{"compound": "germanium diselenide", "space_group": "Pa-3", "method": "r²SCAN", "remark": "doubtful: it includes the strain energy of another functional's geometry", "energy relative to the Fdd2 phase [meV per atom]": 265.2}